Compound & Symmetry & Theory & NN Sc–As separation [Å] & NN Sc–S separation [Å] & NN Sc–Se separation [Å] \\
\hline
Sc6As3SeS2 & C2/m & r²SCAN & 2.65 & 2.67 & 2.75 \\